Formula, System, Method, Remark, log10 of the first-order rate constant in s⁻¹ for barrier crossing from the adsorbed state at 300 °C, log10 of the first-order rate constant in s⁻¹ for barrier crossing from the adsorbed state at 400 °C
SiO2(101) (α-cristobalite) with 2.4 trimethylsiloxy groups and 2.4 OH per nm², "reaction O-H* + InMe3 → O-InMe2* + CH4 (first ligand exchange), lateral cell size 1.63 nm²", transition-state theory on HSE06-D3(BJ)//r2SCAN+rVV10 with a CCSD(T) cluster correction, r2SCAN+rVV10 missed its lab check on barriers, 5.3, 6.3